DFT results

Experiment gives unstrained In2Si2O7 (C2/m) a density of 5112 kg/m³. Within hybrid DFT (HSE06), In2Si2O7 (Fd-3m) (-1% biaxial strain in the (001) plane) is found to have a ρ_calc of 6.411 g cm⁻³, an average nearest-neighbor distance of 1.851 Å, a minimum first-shell coordination distance d_min of Si of 1.776 Å, a longest Si bond length in the first coordination shell of 1.793 Å and a strain perpendicular to the (001) plane of 0.691 %.